| Formula | Space group | Method | Remark | ΔE relative to P41 [meV per atom] |
|---|---|---|---|---|
| tellurium (Te) | P2₁2₁2₁, orthorhombic | rev-vdW-DF2 | doubtful | -18.11 |